First-principles data

According to r²SCAN, a substitutional gallium impurity at the silicon site (GaSi) in WGeSi (space group I4mm) (1 of 9 replaced) (remark: doubtful: it includes the strain energy of another functional's geometry) has a ΔE_sub of 0.27 eV.

At the GGA-PBEsol level, a substitutional indium impurity at the mercury site (InHg) (next to 1 S and 3 Te) in Hg2STe (space group R3m) (1 of 14 replaced) shows a ΔE_sub of -0.51 eV.

At the r²SCAN level, a substitutional aluminum impurity at the zinc site (AlZn) (next to 4 S) in Zn2SSe (space group P-4m2) (1 of 16 replaced) shows a ΔE_sub of 1.23 eV.

At the r²SCAN level, Cu substituting for Ni in Co3NiSi8 (space group Pm-3m) (1 in 4) (remark: doubtful) shows a ΔE_sub of 1.37 eV.

At the PET-OMat-S (machine-learned potential) level, a substitutional aluminum impurity at the gallium site (AlGa) (site 3 of 5) in Ga5In3N8 (space group P3m1) (1 of 15 replaced) shows a ΔE_sub of -1.76 eV.

At the AM05 level, a substitutional arsenic impurity at the silicon site (AsSi) (site 1 of 5) in Ge3Si5 (space group Pm) (1 of 20 replaced) (remark: doubtful: it includes the strain energy of another functional's geometry) shows a ΔE_sub of 0.58 eV.

According to SevenNet-l3i5+D3(BJ) (machine-learned potential), a substitutional bismuth impurity at the sulfur site (BiS) in Sn2SSe3 (space group P3m1) (1 of 4 replaced) has a ΔE_sub of 1.17 eV.

According to PET-OMAD-S (machine-learned potential), a substitutional lead impurity at the antimony site (PbSb) in sudburyite (palladium monoantimonide) (1 of 16 replaced) has a ΔE_sub of 0.26 eV.

According to SevenNet-0 (machine-learned potential), F substituting for N (next to 3 Nb and 3 Ta) in TaNb3N4 (space group P-6m2) (1 in 16) has a ΔE_sub of -0.68 eV.

According to PBE+D3, P substituting for Se in β-AuSe (space group C2/m) (1 in 18) (remark: doubtful: it includes the strain energy of another functional's geometry) has a ΔE_sub of 0.52 eV.

At the MACE-MPA-0+D3(BJ) (machine-learned potential) level, Br substituting for Se in 2H-WSe2 (space group P63/mmc) (1 in 16) shows a ΔE_sub of 0.36 eV.

According to PET-OMAD-S (machine-learned potential), a substitutional silicon impurity at the nitrogen site (SiN) (next to 3 Al and 1 Ga) in Al3GaN2As2 (space group R3m) (1 of 8 replaced) has a ΔE_sub of 2.04 eV.

According to GGA-PBE, a substitutional silicon impurity at the phosphorus site (SiP) in Al2Ga2N2AsP (space group P2) (1 of 4 replaced) has a ΔE_sub of 1.90 eV.

According to PET-OMat-S (machine-learned potential), a substitutional zinc impurity at the cobalt site (ZnCo) in Co2Hf (space group Fd-3m) (1 of 16 replaced) has a ΔE_sub of 0.21 eV.

According to GGA-PBEsol, a rubidium atom occupying a potassium lattice site in KBi2 (space group I41/amd, No. 141) (+3.6% (001) epitaxial strain, dopant fraction 1/8) has a ΔE_sub of -0.04 eV.

At the GGA-PBEsol level, a substitutional cadmium impurity at the aluminum site (CdAl) (site 2 of 2) in InAl3 (space group I4/mmm) (1 of 24 replaced) shows a ΔE_sub of 0.11 eV.

According to optB88-vdW, a substitutional tantalum impurity at the tungsten site (TaW) in WNbSe2Te2 (space group P-6m2) (1 of 4 replaced) (remark: doubtful: it includes the strain energy of another functional's geometry) has a ΔE_sub of -0.67 eV.

At the GGA-PBEsol level, Sc substituting for Sr in Sr2ZnN2 (space group I4/mmm) (1 in 10) (remark: doubtful) shows a ΔE_sub of -0.76 eV.

According to r²SCAN, Se substituting for C (site 3 of 3) in Ti8C5 (space group R-3m) (1 in 10) has a ΔE_sub of 0.45 eV.

According to MACE-MPA-0+D3(BJ) (machine-learned potential), a substitutional bismuth impurity at the selenium site (BiSe) in Mo2S3Se (space group P-3m1) (1 of 6 replaced) has a ΔE_sub of 1.61 eV.

At the GGA-PBE level, a substitutional sulfur impurity at the phosphorus site (SP) (next to 6 Ti) in WTiCP (space group P-6m2) (1 of 8 replaced) shows a ΔE_sub of -0.56 eV.

According to GGA-PBEsol, a substitutional gold impurity at the palladium site (AuPd) in C15 Laves phase Pd2Ba (space group Fd-3m) (1 of 16 replaced) has a ΔE_sub of 0.00 eV.

At the GGA-PBEsol level, a substitutional yttrium impurity at the thorium site (YTh) in ThSiO4 (thorium(IV) silicate) (space group I41/amd) (1 of 8 replaced) shows a ΔE_sub of 3.35 eV.

According to GGA-PBE, a substitutional aluminum impurity at the germanium site (AlGe) (next to 4 Ge) in Ge3Si (space group R3m) (1 of 21 replaced) (remark: doubtful) has a ΔE_sub of 0.41 eV.